With rev-vdW-DF2//r2SCAN+rVV10, we obtain for the reaction SiMe3(NMe2) → SiMe3* + NMe2* (opening one of the surface's Si-O bonds; SiMe3(NMe2) = (dimethylamino)trimethylsilane) on amorphous SiO₂ with a surface F density of 4.1 nm⁻² (1.45 nm² surface unit cell) (remark: r2SCAN+rVV10 missed its lab check on barriers; an unconfirmed saddle; one patch of a glass that a learned potential made; the slab has a lower form) an activation barrier from the adsorbed state of 1.03 eV and an apparent activation energy relative to the separated reactants of 0.45 eV.
Calculations on the reaction B(C2H5)2* → BC2H5* + H* + C2H4(g) (β-hydride elimination; the group's β H atom goes to a surface Si atom that is two bonds from its site) at the two atoms of one dimer (Si-B(C2H5)2 and Si-H) on Si(001) 2×1 surface without co-adsorbates (surface cell area 2.36 nm²) with RPBE//r2SCAN+rVV10 (remark: not checked against measurements; the path was followed in a higher electronic state; the saddle covers only part of the step) yield a barrier height of 1.70 eV, an Ea,rev (from adsorbed products) of 0.78 eV and an energetic span of the reaction path, desorption included (largest rise from any state to a later one) of 1.99 eV.